Q: What does ωB97M-V with measured sublimation enthalpies give for the reaction Mo(PhMe)2(g) + 3 H2(g) → Mo(s) + PhMe(g) + 7/2 C2H4(g) (remark: this method missed its lab check)?
A: The 298 K reaction enthalpy is -0.69 eV.

Q: What does ωB97M(2) with measured sublimation enthalpies give for the reaction Ru(EtCp)2(g) + 5 H2(g) → Ru(s) + 7 C2H4(g) (remark: the same calculation in ωB97M-V missed its lab check)?
A: The 298 K reaction enthalpy is 3.26 eV.